Formula  Symmetry  System  Theory  Result
Hf₅Zr₃N₂  C2/c, No. 15  -  PBEsol  DOS near EF (about ±0.4 eV) 0.862 states/eV per atom
InSO₃H  P1̄, No. 2  -  SevenNet-0 (machine-learned potential)  formation energy per atom -0.92 eV/atom
MnSn₄Te₅  I4, No. 79  -  r²SCAN  largest single-site spin moment (m_max) 4.418 μB
Pd3S  Cmcm  Ag substituting for Pd (9-fold site), 1 in 24  PET-OMat-S (machine-learned potential)  substitution energy 0.23 eV